PBEsol predicts that Ti2CuAg in P4/mmm has a bulk modulus of 133 GPa. PBE predicts that fluorite-type platinum dialuminide has a bulk modulus of 130 GPa. PET-OMat-S (machine-learned potential) predicts that InCu2Sb in P-6m2 has a bulk modulus of 81 GPa. PBEsol predicts that α-thallium has a bulk modulus of 36 GPa. In experiments on Tl (P63/mmc), the bulk modulus is 35.9 GPa (298 K, isothermal).